{"formula": "(101) face of alpha-cristobalite SiO₂ carrying 4.9 hydroxyls per square nanometre as single silanols", "case": "C atom (in C9H24N3Zr; bonded to 2 H, N and C; one of 3 alike) of the adsorbed product of the step O-H* + Zr(NEtMe)4 → O-Zr(NEtMe)3* + HNEtMe, surface coverage 0.61 nm⁻²", "xc": "r2SCAN on r2SCAN+rVV10 geometries", "remark": "the product may have lower forms", "Bader charge of C (ground state) [e]": 0.41, "Bader charge of C (with the core hole, counting its charge) [e]": -0.73, "adsorbate's gain of Bader electrons with the core hole (which overstates the charge transfer)": 0.08, "range of the initial-state C 1s shifts over the like atoms (highest less lowest) [eV]": 0.24}